| compound | symmetry | system | method | remark | result | experiment |
|---|---|---|---|---|---|---|
| MgCdSn2O4 | P3m1 | - | DFT (PBEsol) | - | average volume per atom 16.2 Å3/atom | - |
| MoRu | P-6m2 | - | MACE-MPA-0 (machine-learned potential) | - | min. optical phonon freq. at Γ (imag. as negative) 88.33 cm⁻¹ | - |
| ordered NiGe0.25Si0.75 | Pm | - | DFT (PBEsol) | doubtful: it includes the strain energy of another functional's geometry | formation enthalpy -0.51 eV per atom | - |
| InVO3 | Pnma | - | DFT (PBEsol) | - | magnetization M 0.39 μB/atom | - |
| NaBaZrBiO6 | F-43m | on the lattice of NaBaZrNbO6 | DFT (PBEsol) | - | calculated direct band gap 1.968 eV | - |
| Sc5N3P2 | R-3m | - | LAK | - | density of states N(E) averaged over approximately E_F ± 0.2 eV 0.190 states/eV per atom | - |
| trigonal magnesium arsenide | - | +2% biaxial strain in the (10-10) plane, other dimensions held | DFT (PBEsol) | - | average nearest-neighbor distance ⟨d_NN⟩ 2.685 angstrom; minimum first-shell distance around Mg 2.629 angstrom; longest Mg bond length in the first coordination shell 2.958 angstrom | - |
| InGaO3 | R-3 | - | DFT (PBEsol) | - | calculated band gap 1.40 eV | InGaO3 (β-Ga2O3 type, C2/m): band gap = 3.3 eV (approximate) |
| In5N2As3 | R3m | +1.6% uniaxial strain along [0001] | DFT (r2SCAN) | - | calculated band gap 0.00 eV | - |
| Ge3C | P2_1/m | - | optB86b-vdW | doubtful: it includes the strain energy of another functional's geometry | formation enthalpy 0.83 eV per atom | - |
| Zr2Nb3C2N3 | I4mm | +3% biaxial strain in the (100) plane, other dimensions held | RPBE | - | density of states N(E) averaged over approximately E_F ± 0.2 eV 0.392 states/eV per atom | - |
| TiSnS4 | P3m1 | - | GW (G₀W₀@PBE) | - | calculated band gap 1.29 eV | - |
| rhombohedral barium titanate | - | +1.6% biaxial strain in the (10-10) plane | CHGNet 0.3.0+D3(BJ) (machine-learned potential) | - | strain energy per atom 2.285 meV atom⁻¹; ⟨σ_∥⟩ (tension positive) 1.974 GPa | - |
| GaS (gallium(II) sulfide) | - | 2D form | DFT (PBEsol) | - | VBM depth below vacuum 6.28 eV | - |
| alpha-iron disilicide | - | - | rVV10 | - | density of states N(E) averaged over approximately E_F ± 0.2 eV 0.397 states/eV per atom; mean magnitude of the group velocity on the Fermi surface 2.246 10⁵ m/s | - |
| Y2InGaO6 | P-6m2 | at 1.5 GPa | DFT (PBE) | - | calculated direct band gap 2.547 eV | - |